OsFeC₈O₈ (space group #12); r²SCAN+rVV10; density: 3.007 g/cm³; mean distance to the nearest neighbour: 1.224 Å; lattice constant a: 15.36 Å; lattice constant b: 5.590 Å; lattice constant c: 6.712 Å; β of the conventional cell: 115.7 °
ZnNaCl₃ (space group #148), on the lattice of NaMnCl3; r2SCAN; lowest optical phonon at the zone centre (negative if imaginary): 64.27 cm⁻¹
ordered GeS₀.₅Se₁.₅ (space group #6); r²SCAN+D3(BJ); mean distance from the Ge site to its 6 nearest neighbours: 2.516 Å
SnZnTi₂ (space group #123); PET-MAD-S 1.6 (machine-learned potential); elastic constant C44: 81.07 GPa; Poisson's ratio (Hill average): 0.274; longitudinal speed of sound in a polycrystal: 5.240 km/s; transverse speed of sound in a polycrystal: 2.923 km/s; elastic Debye temperature: 375.8 K
IrBi₂ (space group #225); LDA (remark: without LO-TO splitting); highest zone-center phonon frequency: 123 cm⁻¹
K3Nb2BiO9 (space group P-3m1); vdW-DF3-opt1; mean electron effective mass: 0.37 electron masses
LaPt4Ag (space group F-43m); PET-MAD-S 1.6 (machine-learned potential); volume: 18.7 Å³ per atom
TaGaO₄ (space group #65), +1% uniaxial strain along [010]; PBEsol; energy relative to the unstrained cell: 0.653 meV/atom; uniaxial stress, positive in tension: 2.162 GPa